Computed values

## isolated H adatom on the clean p(2×2) buckled-dimer Si(100) surface
transition-state theory on HSE06//r²SCAN+rVV10 with r²SCAN+rVV10's prefactor results
remark: the same calculation in r2SCAN+rVV10 missed its lab check on barriers
rate constant k_hop(25 °C) per path, easiest direction: 2e-18 s⁻¹
rate constant k_hop(100 °C) per path, easiest direction: 3.2e-12 s⁻¹
rate constant k_hop(250 °C) per path, easiest direction: 3.9e-05 s⁻¹
rate constant k_hop(400 °C) per path, easiest direction: 0.34 s⁻¹

## amorphous InGaZnO4 (cooled at 3 K/ps), O atom (bonded to 2 In and 1 Ga; 3.02 Å from the defect) at an O vacancy holding two H (charge +2; as one H on metal and a hydroxyl; the missing O was bonded to 2 In and 1 Zn; nearest metals In at 2.1 Å, Zn at 2.1 Å, In at 2.2 Å, Ga at 2.9 Å and Zn at 3.4 Å)
HSE06 on r²SCAN geometries results
remark: such values missed their lab check; a learned potential made the glass
¹⁷O quadrupole coupling constant (C_Q): 5.37 MHz

## amorphous indium gallium zinc oxide with an atomic ratio of In:Ga:Zn = 2:2:1, In atom (bonded to 5 O; 3.78 Å from the defect) at interstitial H (charge -1; as a hydroxyl; nearest metals Zn at 2.5 Å, In at 2.7 Å, Zn at 2.7 Å, In at 3.0 Å and Ga at 3.1 Å)
DFT-r2SCAN results
remark: not checked against measurements; a learned potential made the glass; metals trap two of the electrons, and in HSE06 such forms are almost never as stable as charge +1; without the cell's charged background, about 0.2 eV higher per unit of positive charge; with the core hole its sign may differ
initial-state indium 1s core-electron binding energy minus its mean value in the film without defects: -0.23 eV
In 1s binding energy shift in the initial-state approximation, relative to the same atom without the defect: 0.11 eV

## tetragonal polymorph of ZrO2 (P42/nmc) with silicon replacing 12.5% of the host cations, fully relaxed, single Zr28Si4O64 SQS
DFT-r2SCAN results
remark: the same calculation in r2SCAN+rVV10 missed its lab check; the tetragonal cell is distorted, and is tetragonal only on average
⟨ε^S⟩, static relative permittivity: 28.5
minimum principal value of the static relative permittivity tensor at fixed strain: 18.9
intermediate principal static dielectric constant at constant strain: 32.4
maximum principal value of the clamped static dielectric tensor (constant strain): 34.3

## F-loss channel forming CHF2CF⁻ in DEA to gaseous CHF2CF2, parent molecule: 1,1,2,2-tetrafluoroethyl radical
B2GP-PLYP-D3(BJ)//ωB97X-D3(BJ) results
remark: not checked against measurements
reaction threshold energy from thermochemistry at 0 K: 3.28 eV

## tungsten disilicide (WSi2) (space group #139), C11b crystal, stretched in the [101] direction, cell otherwise free to relax
DFT-r2SCAN results
remark: past the first instability in r2SCAN
true stress σ at a tensile strain of 12.5%: 38.6 GPa
true stress σ at a tensile strain of 15%: 39.1 GPa
true stress σ at a tensile strain of 17.5%: 37.8 GPa

## the gas-phase ion-pair formation e⁻ + Fe(acac)2 → Fe(acac)⁺ + acac⁻ + e⁻, acac: acetylacetonato
PBE0-D3(BJ)//ωB97X-D3(BJ) results
remark: not checked against measurements
reaction threshold energy from thermochemistry at 0 K: 8.29 eV

## Al_ad on Al/Sc-terminated L1_2-Al3Sc(211), ideal bulk truncation, energetically most favorable termination
RPBE + transition-state theory with r²SCAN vibrations results
remark: the same calculation in r2SCAN missed its lab check on pure metals' adatoms
log10 of the [01-1]-direction defect diffusion coefficient in cm²/s at 300 °C: -6.8
common logarithm of the surface mass-transport product δD (cm³/s) for diffusion along [01-1] in stoichiometric material at 100 °C: -20.8
common logarithm of the surface mass-transport product δD (cm³/s) for diffusion along [01-1] in stoichiometric material at 300 °C: -16.6
common logarithm of the surface mass-transport product δD (cm³/s) for diffusion along [01-1] in stoichiometric material at 400 °C: -15.5